DFT results

lanthanum scandium titanium oxide La2ScTiO6 (P4/mmm); MACE-MPA-0 (machine-learned potential); formation energy -3.44 eV per atom
ordered LaTa0.5Nb0.5O4 (C2); MACE-MPA-0 (machine-learned potential); formation energy -3.36 eV per atom
HgMnSSe (R3m); AM05 (remark: doubtful: it relaxed to a cell whose proportions differ from the given one's by over 8%); formation energy -0.40 eV per atom
Co2GeSi (Pmn21); PW91 (remark: doubtful); formation energy -0.27 eV per atom